Computed values

Formula & Space group & Functional & Remark & Result \\
\hline
In12Ga2Sn5 & C2/m, monoclinic & DFT-r2SCAN & - & energy above hull 91 meV/atom \\
TiNbMnFe & P4mm, tetragonal & DFT-r2SCAN & - & energy above hull 61 meV/atom \\
ZrZnIn & Amm2, orthorhombic & DFT-r2SCAN & - & energy above hull 43 meV/atom \\
Ca5Sb2P & Pnma, orthorhombic & r²SCAN+rVV10 & - & energy above hull 0.0 meV/atom; cohesive energy 3.78 eV/atom; density 3.46 g/cm³; formation energy with spin-orbit coupling -1.255 eV/atom \\
Ba12As5N2 & C2/m, monoclinic & r²SCAN+rVV10 & - & energy above hull 67 meV/atom; cohesive energy 3.75 eV/atom; density 4.67 g/cm³ \\
cubic PuAl3 & - & DFT-r2SCAN & - & energy above hull 24 meV/atom \\
LuTa6Cl18 & R-3, rhombohedral & r²SCAN+rVV10 & - & energy above hull 0.0 meV/atom; cohesive energy 4.90 eV/atom; density 5.15 g/cm³; formation energy with spin-orbit coupling -1.764 eV/atom \\
Ti2Mo3Si4 & P21/c, monoclinic & DFT-r2SCAN & - & energy above hull 40 meV/atom \\
In3Sn & I4/mmm, tetragonal & DFT-r2SCAN & - & energy above hull 76 meV/atom \\
CaIn4Ga2 & P4/nbm & DFT-r2SCAN & - & energy above hull 14 meV/atom \\
Na3Ba2NpSe6 & C2/m, monoclinic & r²SCAN+rVV10 & - & energy above hull 70 meV/atom \\
C6H4Br5Mo2S4 & R-3, rhombohedral & r²SCAN+rVV10 & - & energy above hull 237 meV/atom; cohesive energy 4.31 eV/atom; density 3.29 g/cm³ \\
ordered LaGe0.25Si0.75 & Cm, monoclinic & DFT-r2SCAN & - & energy above hull 9 meV/atom; states at Fermi level 0.64 per eV per atom; unenhanced Sommerfeld coefficient 3.00 mJ/(mol K²) \\
Cs2NiI4 & P4/mmm & r²SCAN+U+rVV10 & - & energy above hull 138 meV/atom; density 3.94 g/cm³; formation energy with spin-orbit coupling -1.001 eV/atom \\
Li3Y2NpTe6 & C2/m, monoclinic & r²SCAN+rVV10 & - & energy above hull 7 meV/atom \\
C30H15IN9 & P1, triclinic & r²SCAN+rVV10 & - & energy above hull 381 meV/atom; cohesive energy 5.43 eV/atom; formation energy with spin-orbit coupling 0.219 eV/atom \\
MgIn8 & I4/mmm & DFT-r2SCAN & - & energy above hull 24 meV/atom \\
Ra2EuBiO6 & C2/m, monoclinic & DFT-r2SCAN & One compound that might be among its lowest competing phases, Ra3Eu4O9 (structure by analogy, space group R3, with 16 atoms in its primitive cell), went uncalculated, so the energy above the hull may be too low & energy above hull 0.0 meV/atom \\
SrMoF6 & C2/m, monoclinic & r²SCAN+U & - & energy above hull 13 meV/atom \\
UFe5Si3 & P4/mmm, tetragonal & DFT-r2SCAN & - & energy above hull 18 meV/atom; cohesive energy 5.07 eV/atom; states at Fermi level 0.69 per eV per atom; unenhanced Sommerfeld coefficient 14.58 mJ/(mol K²); density 8.21 g/cm³; formation energy with spin-orbit coupling -0.319 eV/atom \\
MgIn19 & P4/mmm & DFT-r2SCAN & - & energy above hull 22 meV/atom \\
MoOF2 & I4/m, tetragonal & r²SCAN+U & - & energy above hull 25 meV/atom; density 4.13 g/cm³ \\
V4AuAl3 & Immm & DFT-r2SCAN & - & energy above hull 119 meV/atom \\
CaLa7Mn8O24 & P4/mmm, tetragonal & r²SCAN+U & - & energy above hull 18 meV/atom; states at Fermi level 0.09 per eV per atom; unenhanced Sommerfeld coefficient 8.8 mJ/(mol K²); density 6.43 g/cm³ \\
Mg2In6Ga & C2/m, monoclinic & DFT-r2SCAN & - & energy above hull 54 meV/atom \\
PdIn5 & Pmma, orthorhombic & DFT-r2SCAN & - & energy above hull 39 meV/atom \\
Sr2VO4 & C2/m, monoclinic & r²SCAN+U & - & energy above hull 0.0 meV/atom; density 5.21 g/cm³ \\
GaMo4Se8 & F-43m & DFT-r2SCAN & - & energy above hull 13 meV/atom \\
Mg2Ir3Ga2 & R-3m & DFT-r2SCAN & - & energy above hull 98 meV/atom \\
La6IrBr10 & P-1, triclinic & r²SCAN+rVV10 & - & energy above hull 36 meV/atom; cohesive energy 4.77 eV/atom; density 5.04 g/cm³; formation energy with spin-orbit coupling -1.954 eV/atom \\
Fr2AlF6 & Fm-3m & DFT-r2SCAN & - & energy above hull 40 meV/atom; density 5.08 g/cm³; formation energy with spin-orbit coupling -3.047 eV/atom \\
La4Ir2Sb & Cmcm, orthorhombic & DFT-r2SCAN & - & energy above hull 22 meV/atom; cohesive energy 5.61 eV/atom; states at Fermi level 0.78 per eV per atom; unenhanced Sommerfeld coefficient 12.95 mJ/(mol K²); density 8.24 g/cm³; formation energy with spin-orbit coupling -0.935 eV/atom \\